First-principles data

## gaseous InBr3(SMe2), name: tribromo(dimethyl sulfide)indium
CCSD(T)//ωB97X-D3(BJ) results
remark: not checked against measurements
ionization energy without geometry relaxation: 10.12 eV
EA_vert: 0.38 eV
adiabatic electron affinity: 1.61 eV
first VDE of the corresponding monoanion: 2.65 eV

## gaseous GeCl2(OiPr), name: dichloro(isopropoxo)germanium
CCSD(T)//ωB97X-D3(BJ) results
remark: not checked against measurements
ionization energy without geometry relaxation: 8.89 eV
EA_vert: 2.48 eV
adiabatic electron affinity: 3.56 eV
first VDE of the corresponding monoanion: 4.44 eV

## gaseous GeMe3(SMe), name: (methanethiolato)trimethylgermane
CCSD(T)//ωB97X-D3(BJ) results
remark: not checked against measurements
ionization energy without geometry relaxation: 8.52 eV
ionization energy (adiabatic): 8.26 eV

## gaseous SbCl3(NMe3), name: trichloro(trimethylamine)antimony
r2SCAN-D4//ωB97X-D3(BJ) results
remark: not checked against measurements
ionization energy without geometry relaxation: 8.71 eV
IE_ad (cation made up of loosely associated fragments): 7.57 eV
adiabatic electron affinity: 1.61 eV
first VDE of the corresponding monoanion: 3.25 eV

## gaseous Nb(O)HEt2, name: diethylhydridooxoniobium
r2SCAN-D4//ωB97X-D3(BJ) results
remark: not checked against measurements
ionization energy without geometry relaxation: 8.49 eV
adiabatic ionization potential with rearrangement of the cation: 7.05 eV
adiabatic electron affinity (rearranged anion): 0.66 eV
vertical detachment energy of the rearranged anion: 1.09 eV

## gaseous CrO2H(NMe2), name: (dimethylamido)hydridodioxochromium
ωB97M-V//ωB97X-D3(BJ) results
remark: not checked against measurements; unsure, as CCSD(T) disagrees
ionization energy without geometry relaxation: 9.99 eV

## gaseous Nb(O)Et3, name: triethyloxoniobium
ωB97M-V//ωB97X-D3(BJ) results
remark: not checked against measurements
ionization energy without geometry relaxation: 9.32 eV
adiabatic ionization potential with rearrangement of the cation: 7.89 eV
EA_vert: 0.10 eV
adiabatic electron affinity: 0.74 eV
first VDE of the corresponding monoanion: 1.19 eV

## gaseous BMe2(hfac), name: (hexafluoroacetylacetonato)dimethylborane
r2SCAN-D4//ωB97X-D3(BJ) results
remark: not checked against measurements
ionization energy without geometry relaxation: 9.40 eV
ionization energy (adiabatic): 8.74 eV
EA_vert: 1.76 eV
adiabatic electron affinity: 2.35 eV
first VDE of the corresponding monoanion: 2.70 eV

## gaseous V(tBu)Cl3, name: (tert-butyl)trichlorovanadium
B2GP-PLYP-D3(BJ)//ωB97X-D3(BJ) results
remark: not checked against measurements; spin-contaminated; this method's vertical and adiabatic electronic energies are in an impossible order, so at least one is poor
ionization energy without geometry relaxation: 7.67 eV
adiabatic ionization potential with rearrangement of the cation: 7.90 eV

## gaseous RhCp(CO)(thf), name: carbonyl(cyclopentadienyl)(tetrahydrofuran)rhodium
ωB97M-V//ωB97X-D3(BJ) results
remark: not checked against measurements
ionization energy without geometry relaxation: 6.32 eV
ionization energy (adiabatic): 5.93 eV
adiabatic electron affinity (optimised anion fragmented but still loosely held together): 0.82 eV

## gaseous CoCp(N2), name: (cyclopentadienyl)(dinitrogen)cobalt
CCSD(T)//ωB97X-D3(BJ) results
ionization energy without geometry relaxation: 7.07 eV